DFT results

## ordered Cs₀.₅K₀.₅NaSe in P4mm
mBJ results
calculated E_g (direct): 3.994 eV